Computed values

Q: What does non-spin-polarized r²SCAN+rVV10//rev-vdW-DF2 give for the reaction Mo(NH)(OH)Cl2* → Mo(OH)Cl2* + NH* on β-Mo2N(001) (remark: the same calculation in rev-vdW-DF2 missed its lab check; these minima needn't be the lowest)?
A: The intrinsic forward barrier from the minimum immediately before the transition state is 1.438 eV and the transition-state energy relative to the local minimum just after it on the reaction path is 1.048 eV.